At the r²SCAN with a full core hole level, an O atom (neighbours Ga at 1.80 Å (which has 4 O), Ga at 1.81 Å (4 O); 1.99 Å from the defect) at an O vacancy (charge 0; the missing O was bonded to 2 In and 1 Ga; nearest metals In at 1.7 Å, In at 1.7 Å, Ga at 2.6 Å, Ga at 3.1 Å and Ga at 3.3 Å) in amorphous In-Ga-O with In:Ga = 2:1 (remark: such values missed their lab check; a learned potential made the glass; it may ionize in a larger cell) shows an O K-edge absorption onset shift relative to the same atom without the defect of -0.75 eV and an O K-edge XANES centroid shift (same atom, with defect minus without) of 0.05 eV.
At the DFT (r2SCAN) level, vacancy-assisted Nb migration in tetragonal dititanium nitride (P42/mnm) (on Ti's site, paired with a vacancy of Ti) shows a transition-state niobium magnetic moment of 0 Bohr magnetons, a defect relaxation volume in the saddle-point configuration of -0.2 Å³, a minimum Nb-N distance at the transition state of 2.02 Å and a minimum Nb-Ti distance at the transition state of 2.57 Å.
At the hybrid DFT (HSE06) level, substitutional Sc on the Si site (ScSi) in zircon-type hafnium silicate (remark: this charge state isn't settled) shows a minimum Sc–O interatomic distance in charge state +3 of 1.88 Å, a Sc off-site displacement, q = +3 of 1.70 Å, a minimum Sc–O interatomic distance in charge state +2 of 1.88 Å, a Sc off-site displacement, q = +2 of 1.40 Å, a minimum Sc–O interatomic distance in charge state -1 of 1.88 Å and a Sc off-site displacement, q = -1 of 0.00 Å.
At the DFT (PBEsol) level, Mn_3/β-Mo2N(001) (bare surface) (lowest flat-lying form) shows a shortest Mn-Mn distance in the cluster of 2.58 Å, a d_min to surface N of 1.89 Å, a qB(cluster) of 0.44 e, a total Hirshfeld spin moment of the cluster of 3.6 Bohr magnetons and a binding energy of the cluster to the surface, relative to the free cluster in the same frozen geometry (positive if bound) of 8.63 eV.
According to HSE06 on r²SCAN geometries, an O atom (bonded to 1 In and 2 Ga; 2.91 Å from the defect) at an O vacancy holding one H (charge -1; as H on metal; the missing O was bonded to 1 In and 3 Ga; nearest metals Ga at 1.7 Å, Ga at 1.9 Å, Ga at 2.2 Å, In at 2.5 Å and Ga at 3.4 Å) in amorphous In-Ga-O with In:Ga = 1:2 (remark: such values missed their lab check; a learned potential made the glass; it may ionize in a larger cell; metals trap two of the electrons, and in HSE06 such forms are almost never as stable as charge +1; the sign means little, as η is near 1) has a C_Q (e²qQ/h) of ¹⁷O of 4.93 MHz.
According to r²SCAN+rVV10, the reaction OH* + tBuOH → OtBu* + H2O (surface group's replacement) on hydroxylated rutile SnO2(110) with 4.7 terminal and 4.7 bridging OH groups per nm² (1.29 nm² cell) (remark: sensitive to the slab's thickness) has a ZPE correction to the reaction energy, separated reactants → separated products of -0.12 eV.
According to DD-PBE0 on HSE06 geometries, Hg on Ge's site in diamond-cubic Ge (Fd-3m) (at the measured lattice, charge -1, spin 1/2, about Cs symmetry, nucleus: Ge with 4 Ge at 2.43 to 2.46 Å, 6.26 Å from the atom with the most spin) (remark: probably depends on the cell's size; sensitive to the k-mesh) has a N↑ − N↓ in the atom's Voronoi cell of 0.015 electrons.
According to r²SCAN+rVV10, interstitial Pd (Pd_i) in cubic ordered InAs0.25P0.75 (P-43m) (an ordered alloy) has a minimum Pd–P interatomic distance in charge state +1 of 2.42 Å.
According to DFT (r2SCAN), an added sulfur atom in amorphous Ta36Si14N50 (in one cell, at the most stable site, with nearby atoms Ta 2.43, Ta 2.48, Ta 2.50, Ta 2.64 Å away) (remark: a most stable site has a host atom moved to another place, and a lower one may have been missed; a learned potential made the glass) has a QTAIM charge on S of -1.06 e, a rough estimate of the partial volume of sulfur of 15.2 Å³ and a largest displacement magnitude among host atoms (on N) of 2.70 Å.
At the DFT (r2SCAN) level, substitutional Ni on the Ga site at the Ga-core vacancy-type Frank partial in cubic gallium arsenide (F-43m) (Burgers vector 1/3⟨111⟩, line along ⟨110⟩, fault plane (111), lowest core structure found, one defect per 16.0 Å of line) (remark: not checked against measurements) shows a Fermi level above the bulk VBM at which the defect at the core changes between charge states 0 and -1 of 0.35 eV, a Fermi level above the bulk VBM at which the defect at the core changes between charge states -1 and -2 of 0.66 eV and a Fermi level above the bulk VBM at which the defect in the bulk changes between charge states 0 and -1 of 0.29 eV.
According to r²SCAN on HSE06 geometries, a S–H defect pair (S_N–H_i) in cubic boron nitride (F-43m) (charge +1, spin 1/2, about Cs symmetry, nucleus: H with 1 N at 1.03 Å and 1 B at 1.34 Å, part of the defect, 1.34 Å from the atom with the most spin) (remark: this charge is never the stable one) has a ¹H isotropic hyperfine coupling constant of -22.9 MHz, a ¹H dipolar hyperfine coupling T (A∥ = a_iso + 2T) of 54.4 MHz and a N↑ − N↓ in the atom's Voronoi cell of 0.133 electrons.
According to DFT (r2SCAN), a Ga–Zn defect pair (GaAl–ZnAl) in sapphire (alumina) (charge -1) has a net Bader charge of one oxygen atom located 1.4 Å from the centre of the defect of -1.52 e, a net Bader charge of one oxygen atom located 1.5 Å from the centre of the defect of -1.52 e, a net Bader charge of one oxygen atom located 2.3 Å from the centre of the defect of -1.61 e, a net Bader charge of one oxygen atom located 2.4 Å from the centre of the defect of -1.64 e, an average Bader charge of 2 O atoms 2.6 Å from the defect center of -1.59 e and a net Bader charge of one aluminum atom located 2.7 Å from the centre of the defect of 2.52 e.
According to DD-r²SCAN, a Mg-vacancy complex (MgC–VC) in cubic carbon (Fd-3m) (net spin 2 μB at charge -2 and 1 μB at charge -3) (remark: an unsure charge correction; such values missed their lab check) has a Franck–Condon energy EFC in final charge state -2, from the ground-state geometry of initial charge state -3 of 0.05 eV, a Huang-Rhys parameter for charge state -2, from the relaxed geometry of charge state -3 of 0.55, a ħΩ (charge -2, -2/-3 configuration coordinate) of 87 meV, a Franck–Condon energy EFC in final charge state -3, from the ground-state geometry of initial charge state -2 of 0.05 eV, a Huang-Rhys parameter for charge state -3, from the relaxed geometry of charge state -2 of 0.55 and a ħΩ (charge -3, -2/-3 configuration coordinate) of 88 meV.
According to PBEsol ΔSCF on r²SCAN+rVV10 geometries, a surface Hf atom (bonded to 6 O, and to O of the adsorbate; 2.0 Å below the adsorbate-free surface's top heavy atom) beside intact adsorbed Mo(CO)6 on hydroxylated m-HfO2(-111) with 2.3 terminal OH, 2.3 bridging OH and 2.3 H2O per nm² (coverage 0.76 per nm²) (remark: its lab check passed, but had no case like this; its calibration, in a metal, may not carry over; less sure for a transition metal in a compound) has a Hf 4f7/2 binding energy (referenced to the vacuum level of the adsorbate-free surface, calibrated to one measured line) of 20.80 eV.
According to DFT (r2SCAN), a vacancy–H defect pair (Vac_Mo–H_i) in molybdenite (molybdenum disulfide) (P63/mmc) (2H polytype, at the measured lattice, charge -3, Cs symmetry) (remark: the structure may be metastable in r2SCAN) has a bond length r(H–S) in the defect centre of 1.354 Å and a net μ_spin of 0 Bohr magnetons.
According to PBE0-D3(BJ) on r²SCAN+rVV10 geometries, the reaction Ti-O + HCl → Ti-Cl + H-O of one molecule with one Ti-O bond in amorphous SrTiO3 (at one 1.83 Å bond picked as typical, with the attacked Ti bonded to 5 O, and the leaving O to 2 Ti and 2 Sr at angles of 90°, 94° and 129° to the bond) (remark: the same calculation in r2SCAN+rVV10 missed its lab check on reaction energies; a learned potential made the glass; other bonds change too; the search is unsure in glasses with a metal; the molecule falls apart with no barrier; the attacked bond doesn't fully break) has an energy of reaction from the separated gas molecule and glass, negative when energetically favored of 0.18 eV.
At the r²SCAN on PBEsol geometries level, Zr randomly substituted for Ru in hexagonal ruthenium (P63/mmc) (12.0 per 100 lattice sites) shows an approximate relative contribution of ruthenium to the PDOS at EF of 94 % and an approximate relative contribution of zirconium to the PDOS at EF of 6 %.
At the HSE06 on r²SCAN geometries level, an In atom (bonded to 6 O at 2.06 to 2.51 Å) in non-crystalline In2O3 (defect-free, quenched sample 6) (remark: such values missed their lab check, which had only other elements; a learned potential made the glass; the sign means little, as η is near 1) shows a ¹¹⁵In C_Q of -249 MHz.
According to rev-vdW-DF2 on r²SCAN+rVV10 geometries, the reaction Ge-S + HCl → Ge-Cl + H-S of one molecule with one Ge-S bond in glassy GeS2 (at one 2.22 Å bond picked as typical, with the attacked Ge bonded to 4 S, and the leaving S to 2 Ge at an angle of 106° to the bond) (remark: barely checked against measurements; a learned potential made the glass; probably about 0.2 eV too low, to judge by coupled cluster on molecules) has a saddle-point energy (isolated molecule + pristine glass taken as zero) of 0.76 eV and an Ea (from the molecule's lowest state next to the bond) of 1.09 eV.
At the DFT (r2SCAN) level, an O atom (bonded to 1 In and 2 Ga at 1.86 to 2.13 Å) in amorphous In-Ga-Zn oxide (In:Ga:Zn = 1:4:1) (defect-free, quenched sample 8) (remark: such values missed their lab check; a learned potential made the glass) shows a C_Q (e²qQ/h) of ¹⁷O of 5.80 MHz and an EFG asymmetry parameter η of 0.48.
According to r²SCAN on HSE06 geometries, a La–vacancy defect pair (LaHf–VO) in ordered Hf0.5Zr0.5O2 (Pc) (polar orthorhombic phase, Hf and Zr in alternate (001) planes, charge 0, spin 1/2, on the O site with 2 Hf and 1 Zr at a mean 2.11 Å, about C1 symmetry, nucleus: O with 1 Hf at 2.10 Å, 2 Zr at 2.13 to 2.26 Å and 1 La at 2.49 Å, 5.95 Å from the atom with the most spin) (remark: the sign means little, as η is near 1) has a ¹⁷O CQ of -1.37 MHz.
According to r²SCAN+rVV10, fluorinated anatase TiO2(101), with 5.2 terminal F and 5.2 bridging F per nm², after adsorbing 6.9 HF per nm² (1.16 nm² cell) (remark: a rebuilt layer, which a real surface needn't reach) has a mean net atomic charge (Bader) before modification, surface O that gains 1 added H neighbours of -1.18 e, a Q_Bader (mean, after modification) of surface O bonded to 1 added H of -1.23 e, a ⟨d(O–Ti)⟩ of the intact back bonds before modification for surface O bonded to 1 of the added H atoms of 1.963 Å and a mean bond distance from surface O carrying 1 added H to its back-bonded Ti neighbors, intact bonds, after modification of 1.971 Å.
According to ωB97M-V//r²SCAN+rVV10, the reaction Al* + 3 F* + CO(g) → Al vacancy + AlF3(CO)(g) at a top Al atom (originally bonded to 6 F) on α-AlF3(01-12) at the hexacoordinated surface site (1.92 nm² cell) (remark: not checked against measurements) has an overall reaction energy per atom removed of 4.90 eV.
According to RPBE//rev-vdW-DF2, the reaction Hf(NH2)CpCl2* → HfCpCl2* + NH2* on Hf/N-terminated HfN(100) (remark: this method puts whole depositions too far uphill) has a reaction energy for separately adsorbed reactants and products of 0.51 eV.